DFT results

Within DFT-HSE06, a neutral Se-on-S antisite (site 3 of 4) in Zn2SSe (Pm) (32-atom cell) is found to have a mean outward shift of the defect site's first shell of neighbours of 0.078 Å and a largest shift of a host atom of 0.089 Å.

The neutral V_Te defect (site 5 of 7) in triclinic HgZn6Te7 (P1) (28-atom cell) was studied in DFT-r2SCAN, where its mean outward shift of the defect site's first shell of neighbours equals -0.078 Å and its largest shift of a host atom equals 1.253 Å.

Within DFT-r2SCAN, the neutral V_Si defect (site 1 of 3) in orthorhombic TiSi3O8 (Pmmm) (36-atom cell) is found to have a mean outward shift of the defect site's first shell of neighbours of 0.158 Å and a largest shift of a host atom of 0.224 Å.

Within DFT-r2SCAN, a neutral Al vacancy (site 2 of 3) in CuAl5 (P-6m2) (24-atom cell) is found to have a mean outward shift of the defect site's first shell of neighbours of -0.019 Å and a largest shift of a host atom of 0.040 Å.

The neutral V_Rb defect in tetragonal Rb2NbSeCl5 (I4mm) (36-atom cell) was studied in DFT-r2SCAN, where its mean outward shift of the defect site's first shell of neighbours equals 0.036 Å and its largest shift of a host atom equals 0.157 Å.

The neutral Au_Sc defect in monoclinic BaScAuSe3 (P21/m) (24-atom cell) was studied in DFT-r2SCAN, where its mean outward shift of the defect site's first shell of neighbours equals 0.015 Å and its largest shift of a host atom equals 0.396 Å.

A neutral S vacancy in Ga2SSe2 (I41md) (30-atom cell) was studied in DFT-HSE06, where its mean outward shift of the defect site's first shell of neighbours equals -0.173 Å and its largest shift of a host atom equals 0.189 Å.

The neutral V_Ca defect (14-fold site) in orthorhombic Ca5InSi2 (Fmmm) (32-atom cell) was studied in DFT-r2SCAN, where its mean outward shift of the defect site's first shell of neighbours equals -0.059 Å and its largest shift of a host atom equals 0.231 Å.

Within DFT-HSE06, the neutral V_H defect (site 2 of 3) in triclinic LiH3Se2O6 (P1) (72-atom cell) is found to have a mean outward shift of the defect site's first shell of neighbours of 0.161 Å and a largest shift of a host atom of 0.355 Å.

Within DFT-r2SCAN, the neutral V_N defect (next to 2 Hf and 4 Ti) in tetragonal Hf3ZrTi2N6 (P4/mmm) (48-atom cell) is found to have a mean outward shift of the defect site's first shell of neighbours of 0.081 Å and a largest shift of a host atom of 0.102 Å.

The neutral Pt_Ti defect (site 2 of 2) in monoclinic Ti2Pt2Se7Te (Pm) (24-atom cell) was studied in r2SCAN+rVV10, where its mean outward shift of the defect site's first shell of neighbours equals -0.026 Å and its largest shift of a host atom equals 0.196 Å.

Within DFT-r2SCAN, a neutral Zn-on-La antisite in La2AgZn4Ge3 (P-4m2) (30-atom cell) is found to have a mean outward shift of the defect site's first shell of neighbours of -0.020 Å and a largest shift of a host atom of 0.173 Å.

A neutral Al vacancy (site 1 of 3) in TiAl5 (Cmmm) (36-atom cell) was studied in DFT-r2SCAN, where its mean outward shift of the defect site's first shell of neighbours equals -0.021 Å and its largest shift of a host atom equals 0.103 Å.

A neutral Sn-on-Ge antisite (site 1 of 5) in Sn5Ge5Si6 (P1) (32-atom cell) was studied in DFT-r2SCAN, where its mean outward shift of the defect site's first shell of neighbours equals 0.119 Å and its largest shift of a host atom equals 0.162 Å.

Within DFT-PBEsol, the neutral Ta_Fe defect in tetragonal Ta2FeB2 (P4/mbm) (30-atom cell) is found to have a mean outward shift of the defect site's first shell of neighbours of 0.025 Å and a largest shift of a host atom of 0.082 Å.

Within DFT-r2SCAN, a neutral Sc vacancy in Sc2FeAu (P4/mmm) (32-atom cell) is found to have a mean outward shift of the defect site's first shell of neighbours of -0.026 Å and a largest shift of a host atom of 0.340 Å.

The neutral Ni_Nb defect in rhombohedral Nb2Ni3Si (R-3m) (24-atom cell) was studied in DFT-r2SCAN, where its mean outward shift of the defect site's first shell of neighbours equals -0.039 Å and its largest shift of a host atom equals 0.133 Å.

The neutral V_La defect in tetragonal BaMg2LaCo (P4/mmm) (30-atom cell) was studied in DFT-r2SCAN, where its mean outward shift of the defect site's first shell of neighbours equals 0.195 Å and its largest shift of a host atom equals 0.691 Å.

Within DFT-HSE06, the neutral Y_Sc defect (site 3 of 4) in rhombohedral YSc2GaN4 (R3m) (48-atom cell) is found to have a mean outward shift of the defect site's first shell of neighbours of 0.084 Å and a largest shift of a host atom of 0.086 Å.

Within DFT-r2SCAN, the neutral V_O defect in cubic SrCu3O4 (Pm-3n) (32-atom cell) is found to have a mean outward shift of the defect site's first shell of neighbours of 0.162 Å and a largest shift of a host atom of 0.224 Å.

The neutral Zn_Y defect in hexagonal YNi2Zn3 (P6/mmm) (36-atom cell) was studied in DFT-r2SCAN, where its mean outward shift of the defect site's first shell of neighbours equals -0.048 Å and its largest shift of a host atom equals 0.241 Å.

The neutral Ti_Al defect in rhombohedral Ti2AlC (R-3m) (28-atom cell) was studied in DFT-r2SCAN, where its mean outward shift of the defect site's first shell of neighbours equals -0.030 Å and its largest shift of a host atom equals 0.074 Å.

The neutral V_Au defect in tetragonal Mg2Au2Ag (P4/mbm) (30-atom cell) was studied in DFT-r2SCAN, where its mean outward shift of the defect site's first shell of neighbours equals -0.089 Å and its largest shift of a host atom equals 0.264 Å.

Within r2SCAN+D3(BJ), the neutral Se_S defect (site 3 of 4) in trigonal W3VS4Se4 (P3m1) (36-atom cell) is found to have a mean outward shift of the defect site's first shell of neighbours of 0.046 Å and a largest shift of a host atom of 0.054 Å.